transition-state theory on r²SCAN+rVV10 (no better than guessing on published processes) gives the initial uptake of tricarbonyl(trimethylenemethane)ruthenium after the inhibitor butanal (100 Pa; a layer with a one-molecule gap in each cell wherever it stays) on amorphous Si3N4 film surface (4.3 NH2/nm² and 4.3 NH/nm²) against amorphous SiO2 film surface (4.1 OH/nm²) (p_precursor = 10 Pa) (remark: this method missed its lab check on sticking probabilities; first steps on ideal surfaces, not a film's selectivity; one patch of a glass that a learned potential made; the limits are for a further step that takes 1 s or no time; the reference surface relaxed to a lower form; the slab has a lower form; this approach missed its lab check on selectivity) a lower bound of log10 of the Si3N4-to-SiO2 uptake-rate ratio at 150 °C of -6.2, a lower bound of log10 of the Si3N4-to-SiO2 uptake-rate ratio at 250 °C of -6.6, a lower bound of log10 of the Si3N4-to-SiO2 uptake-rate ratio at 350 °C of -5.3, an upper estimate of the log10 relative uptake rate, Si3N4 versus SiO2, at 150 °C of -2.2, an upper estimate of the log10 relative uptake rate, Si3N4 versus SiO2, at 250 °C of 0.0 and an upper estimate of the log10 relative uptake rate, Si3N4 versus SiO2, at 350 °C of 2.2.
DFT-LDA gives w-GaN:Sc with Sc at 45.8% of cation sites (no applied stress, one quasirandom Ga26Sc22N48 supercell, single-domain homogeneous reversal by way of the h-BN-type structure) (remark: the same calculation in r2SCAN+rVV10 missed its lab check; real films switch at far lower fields) a theoretical intrinsic coercivity from the steepest slope of the polarization-reversal path, forward of 9.2 MV/cm and an intrinsic coercive field from max. dE/dP along the path, backward switching of 9.5 MV/cm.
HSEsol gives a magnesium–hydrogen defect pair (Mg_{Al}–H_{i}) in θ-Al2O3 (ground-state structure at each charge state q) (remark: not checked against measurements) a (+/0) defect level above the top of the valence band of 0.10 eV, a pressure coefficient of ε(+1/0) − E_V of -7 meV/GPa and a ∂(E_CBM − ε(+1/0))/∂P of 52 meV/GPa.
PBE0-D3(BJ) on r²SCAN+rVV10 geometries predicts that the reaction Si-N + H2O → Si-OH + H-N of one molecule with one Si-N bond in hydrogenated amorphous silicon carbonitride (SiCN:H) with 39% H (modelled as Si36N22C28H54) (at one 1.72 Å bond picked as typical, with the attacked Si bonded to 4 N, and the leaving N to 3 Si at angles of 120° and 127° to the bond) (remark: barely checked against measurements; the glass is a bond-switching model; other bonds change too; probably about 0.2 eV too low, to judge by coupled cluster on molecules; the attacked bond doesn't fully break) has a transition-state energy relative to the gas-phase molecule and pristine glass of 1.47 eV and an activation energy E_a from the lowest-energy pre-reaction state at the bond of 1.81 eV.